DFT results

Compound & Symmetry & System & Theory & Remark & Result \\
\hline
BrIn₅S₅ & #31 & - & r²SCAN & - & vibrational contribution to the free energy at 50 K 28 meV atom⁻¹; vibrational contribution to the free energy at 100 K 23 meV atom⁻¹; vibrational contribution to the free energy at 200 K -1 meV atom⁻¹; vibrational contribution to the free energy at 298 K -35 meV atom⁻¹; vibrational contribution to the free energy at 600 K -183 meV atom⁻¹; vibrational contribution to the free energy at 1000 K -438 meV atom⁻¹ \\
K2NiF4-type CoO₄Sr₂ & - & - & r²SCAN+U & has imaginary modes; without LO-TO splitting & highest-frequency Γ mode without LO–TO splitting 541 cm⁻¹ \\
Ge₃S₄Sr & #6 & - & r²SCAN & - & largest linear electro-optic coefficient 11.2 pm/V; largest product of the cubed refractive index and the Pockels coefficient 274 pm/V; largest n³r divided by the dielectric constant along the field 10.2 pm/V \\
O₇Pt₂Sc₂ & #227 & electron transport & r²SCAN with spin–orbit coupling & - & thermopower at room temperature for a doping level of 1e+18 cm⁻³ -562 uV/K; thermopower at room temperature for a doping level of 1e+19 cm⁻³ -365 uV/K; thermopower at room temperature for a doping level of 1e+20 cm⁻³ -178 uV/K; thermopower at room temperature for a doping level of 1e+21 cm⁻³ -50 uV/K \\
GeMg₂P₄Sn & #82 & electron transport & HSE06 with spin–orbit coupling & - & maximum S²σ/τ at room temperature 14 ×10¹⁰ W/(m K² s); maximum S²σ/τ at 600 K 51 ×10¹⁰ W/(m K² s); maximum S²σ/τ at 900 K 88 ×10¹⁰ W/(m K² s) \\
CuO₃Y & #62 & - & HSE06 & - & electronic dielectric constant 6.20; refractive index (RI) 2.49; linear birefringence 0.400; normal-incidence reflectance below the band gap 0.182; αel 8.52 Å³ per formula unit \\
AsNdPd & #194 & - & r²SCAN & - & a-axis resistivity at room temperature 68 uOhm cm; ρc(300 K) 250 uOhm cm \\
BiKP₂S₆ & #4 & - & r²SCAN & signs depend on the cell's orientation & piezoelectric stress constant (e34) -0.10 C/m²; piezoelectric stress constant (e36) -0.11 C/m² \\
Y2Cu2O2TeSe & P4mm & - & r²SCAN with spin–orbit coupling & - & undoped Seebeck coefficient α at 900 K (scattering rate ∝ DOS) -680 uV/K \\
ScSe₃Si & #148 & hole transport & HSE06 with spin–orbit coupling & - & thermopower at 600 K for a doping level of 1e+18 cm⁻³ 757 uV/K; thermopower at 600 K for a doping level of 1e+19 cm⁻³ 558 uV/K; thermopower at 600 K for a doping level of 1e+20 cm⁻³ 360 uV/K; thermopower at 600 K for a doping level of 1e+21 cm⁻³ 165 uV/K \\
CaSn₄Te₅ & #139 & - & r²SCAN+rVV10 & - & shortest Sn–Te bond length 3.16 Å; shortest Ca–Te bond length 3.17 Å \\
aluminate sodalite Al₆Cd₄O₁₂S & - & - & r²SCAN & signs depend on the cell's orientation & nonlinear optical coefficient d14 -0.81 pm/V \\